Computed values

tetragonal Al2CuIr2FeTi2 (space group P-4m2) by TM → electronic density of states near the Fermi level (within about 0.4 eV) 0.459 states/eV per atom
orthorhombic GaAu6Mg5 (space group Immm) by PBEsol → electronic density of states near the Fermi level (within about 0.4 eV) 0.277 states/eV per atom
tetragonal Ga2PdCo2IrMn2 (space group P-4m2) by r2SCAN → electronic density of states near the Fermi level (within about 0.4 eV) 0.415 states/eV per atom, spin polarisation in the vicinity of the Fermi level 13.59 %, largest on-site spin moment 3.568 Bohr magnetons
tetragonal Cu2LuO4 (space group I4_1/a) by PBEsol → electronic density of states near the Fermi level (within about 0.4 eV) 0.396 states/eV per atom, spin polarisation in the vicinity of the Fermi level 28.88 %, largest on-site spin moment 0.244 Bohr magnetons
hexagonal InPt3 (space group P6_3/mmc) by TASK → electronic density of states near the Fermi level (within about 0.4 eV) 0.645 states/eV per atom
theta-TaN (space group P-6m2), Pd_{Ta} center, 12.5% Pd doping by rev-vdW-DF2 → electronic density of states near the Fermi level (within about 0.4 eV) 0.284 states/eV per atom
Y2Pt3PdGe4 (space group P-4m2) by OFR2 → electronic density of states near the Fermi level (within about 0.4 eV) 0.483 states/eV per atom
hexagonal AuBaGe (space group P6_3/mmc), Zn_{Au} center, 1/8 substitution by HSE06 → electronic density of states near the Fermi level (within about 0.4 eV) 0.582 states/eV per atom
tetragonal RhIr2Cr (space group I4/mmm), Va_{Cr}^{0} center, 32 atoms/cell by r2SCAN → electronic density of states near the Fermi level (within about 0.4 eV) 0.999 states/eV per atom, spin polarisation in the vicinity of the Fermi level 11.36 %, net magnetic moment of the simulation cell (spin only) 12.87 Bohr magnetons, largest on-site spin moment 2.500 Bohr magnetons
monoclinic Sb2AsS2 (space group C2/m), Ta_{Sb} center (5-fold site), 1/12 substitution by rVV10 → electronic density of states near the Fermi level (within about 0.4 eV) 0.207 states/eV per atom
triclinic PdMg11Ca (space group P-1) by PBEsol → electronic density of states near the Fermi level (within about 0.4 eV) 0.495 states/eV per atom
hexagonal In2MnZr6 (space group P-62m), Mn_{In}^{0} center, 27 atoms/cell by HSE06 → electronic density of states near the Fermi level (within about 0.4 eV) 0.909 states/eV per atom